compound & symmetry & theory & enthalpy of formation [eV per atom] \\
\hline
cobalt monoboride & Pnma, no. 62 & LDA & -0.47 \\